Computed values

r2SCAN run on Sr6Sb2O11 [P1] finished: NN Sb–O separation = 1.91 Å, NN Sr–O separation = 2.37 Å
r2SCAN run on LuNiSi2 [Cmcm] finished: interband ε2 averaged over 800–2500 nm = 23
r2SCAN+rVV10 run on C11H16N2O4S [P2_1] finished: electron effective mass mn* (density of states) = 13 m_0, effective density of states in the conduction band at 300 K = 1.2e+21 cm^-3, energy difference between the first and second conduction bands = 0.00 eV, mh* = 6.8 m_0, effective hole mass for density of states calculations = 6.3 m_0, effective density of states at the valence band edge at 300 K = 4e+20 cm^-3
r2SCAN run on HfRh4Zn3 [P4/mmm] finished: Vzz at the Rh nucleus = -2.64 ×10²¹ V/m², (Vxx − Vyy)/Vzz at the Rh site = 0.45
r2SCAN+U+rVV10 run on CsIn2TiCl6 [C2/m] finished: NN Ti–Cl separation = 2.39 Å, NN In–Cl separation = 2.93 Å, NN Cs–Cl separation = 3.38 Å
r2SCAN+rVV10 run on RbTl2UTe4 [P2/m] finished: magnetization M = 0.00 μB/atom
r2SCAN shifted to the HSE06 gap run on EuY2F8 [Cm] finished: refractive index at 589 nm for light polarized nearly perpendicular to the ab plane = 1.55, refractive index for 589 nm light polarised at an angle of 8° to the a-axis = 1.57, index of refraction for b-polarized light (589 nm) = 1.58
r2SCAN shifted to the HSE06 gap run on RbNa2Au3P2 [R-3m] finished: calculated absorption edge offset above Eg = 0.27 eV, optical absorption edge at 10 μm⁻¹ (direct transitions only) = 1.53 eV, α at 589 nm (direct transitions only) = 37 per μm, ideal solar cell efficiency for a 0.5 μm thick absorber with direct absorption only = 21.7 %
r2SCAN run on Ba2Pt3CuSi4 [P-4m2] finished: average Bader volume of Ba = 22.7 Å^3, average Bader volume of Pt = 24.7 Å^3, average Bader volume of Cu = 15.1 Å^3, average Bader volume of Si = 15.2 Å^3
r2SCAN+rVV10 run on C20H14I2N4O2 [P-1] finished: number of 2p electrons per nitrogen atom in filled states = 3.5, centroid of the occupied N 2p PDOS (E_VBM = 0) = -5.37 eV, number of 5p electrons per iodine atom in filled states = 4.6, centroid of the occupied I 5p PDOS (E_VBM = 0) = -2.53 eV
r2SCAN run on Ni2PdPt8 [C2/m] finished: average partial charge on nickel by Bader partitioning = 0.54 e, average partial charge on palladium by Bader partitioning = 0.14 e, average partial charge on platinum by Bader partitioning = -0.15 e
r2SCAN run on UWB4 [Cmmm] finished: free-carrier plasma frequency = 1.74 eV, Fermi velocity vF (rms) = 1.84 ×10⁵ m/s, product of electrical resistivity ρ and carrier mean free path λ = 31.9 ×10⁻¹⁶ Ω m², minimum plasma energy ħω_p = 1.65 eV, largest intraband plasma frequency = 1.90 eV, ρ0λ along the best axis = 27.8 ×10⁻¹⁶ Ω m²
r2SCAN run on NbW2B4 [Immm] finished: Fermi-level DOS projected onto Nb 4d orbitals (per eV per Nb atom) = 0.46, Fermi-level DOS projected onto W 5d orbitals (per eV per W atom) = 0.62, Fermi-level DOS projected onto B 2p orbitals (per eV per B atom) = 0.082
r2SCAN run on CaAgP [P4/nmm] finished: number of 4d electrons per silver atom in filled states = 9.9, centroid of the occupied Ag 4d PDOS (E_VBM = 0) = -5.13 eV, number of 3p electrons per phosphorus atom in filled states = 4.7, centroid of the occupied P 3p PDOS (E_VBM = 0) = -2.67 eV
r2SCAN run on CsCl-type TaW finished: average Bader volume of Ta = 14.7 Å^3, average Bader volume of W = 18.9 Å^3
r2SCAN run on Cu6AuZn5 [Immm] finished: resistivity–mean free path product along the worst axis = 10.4 ×10⁻¹⁶ Ω m²
r2SCAN run on Tm2Cu2In [P4/mbm] finished: interband contribution to ε2 at 3 eV = 11, interband contribution to ε2 at 5 eV = 5.9
r2SCAN run on Cs2CdSnO4 [I-4] finished: NN Sn–O separation = 1.96 Å, NN Cd–O separation = 2.18 Å, NN Cs–O separation = 2.98 Å
r2SCAN run on Y5Pt4 [Pnma] (remark: metallic, and in good metals electrons carry most of the heat) finished: K/μ = 5.13, longitudinal sound velocity = 3.47 km/s, transverse speed of sound = 1.37 km/s, mean sound velocity vm = 1.55 km/s, θ_Debye = 162 K, κL,min = 0.43 W/mK
r2SCAN run on Pd7SbTe2 [I4/mmm], Sb-121 Mossbauer data finished: antimony isomer shift referenced to InSb = 1.19 mm/s, eQV_zz(Sb) = 1.32 mm/s, Vzz at the Sb nucleus = -3.01 ×10²¹ V/m², (Vxx − Vyy)/Vzz at the Sb site = 0.00
r2SCAN run on Ba2LaPdO6 [Fm-3m] finished: free-carrier plasma frequency = 1.35 eV, Fermi velocity vF (rms) = 1.42 ×10⁵ m/s, product of electrical resistivity ρ and carrier mean free path λ = 40.0 ×10⁻¹⁶ Ω m², current spin polarisation P = -100 %
r2SCAN run on Ti2Ni2Sn [P4/mbm] finished: optical dielectric constant (real part, 633 nm) = 0.90, imaginary dielectric function ε2(633 nm) = 31
r2SCAN run on Ca2Pd2Ag3 [C2/m] finished: C46 = 7.7 GPa
r2SCAN+U run on BaNiNpO6 [C2] finished: formation energy = -2.40 eV atom⁻¹
r2SCAN+rVV10 run on KCaAlTe3 [Cmcm] finished: electron effective mass mn* (density of states) = 0.45 m_0, effective density of states in the conduction band at 300 K = 7.5e+18 cm^-3, energy difference between the first and second conduction bands = 0.30 eV, mh* = 0.72 m_0, effective hole mass for density of states calculations = 2.8 m_0, effective density of states at the valence band edge at 300 K = 1.2e+20 cm^-3
r2SCAN run on V12Pt3Al [Pmmm] finished: DOS at the Fermi level (SOC included) = 0.97 per eV per atom, cohesive energy Ec including the spin-orbit interaction = 5.11 eV atom⁻¹
r2SCAN run on Ti4Cu2Ga5 [P2/m] finished: average partial charge on titanium by Bader partitioning = 1.15 e, average partial charge on copper by Bader partitioning = -0.77 e, average partial charge on gallium by Bader partitioning = -0.62 e
r2SCAN+rVV10 run on anti-Ruddlesden-Popper Ca4Sb2O [I4/mmm] finished: K/μ = 1.46, longitudinal sound velocity = 5.18 km/s, transverse speed of sound = 3.10 km/s, mean sound velocity vm = 3.43 km/s, θ_Debye = 349 K, κL,min = 0.74 W/mK
r2SCAN run on ScNi4Ga8 [I4/mmm] finished: atomic volume = 13.8 Å^3/atom
r2SCAN run on RaPtPoO6 [P312] finished: average partial charge on radium by Bader partitioning = 1.75 e, average partial charge on platinum by Bader partitioning = 1.71 e, average partial charge on polonium by Bader partitioning = 2.82 e, average partial charge on oxygen by Bader partitioning = -1.05 e
r2SCAN run on RhZr3S6 [R-3] finished: number of 4d electrons per rhodium atom in filled states = 8.0, normalized first moment of the occupied Rh 4d projected density of states about EF = -2.78 eV, number of 4d electrons per zirconium atom in filled states = 2.8, number of 3p electrons per sulfur atom in filled states = 4.5, normalized first moment of the occupied S 3p projected density of states about EF = -4.16 eV
r2SCAN shifted to the HSE06 gap run on Ba3O(CO4) [I4/mcm] finished: optical absorption edge at 1 μm⁻¹ (direct transitions only) = 5.61 eV, calculated absorption edge offset above Eg = 0.35 eV, optical absorption edge at 10 μm⁻¹ (direct transitions only) = 6.02 eV, α at 589 nm (direct transitions only) = 0.00 per μm, ideal solar cell efficiency for a 0.5 μm thick absorber with direct absorption only = 0.0 %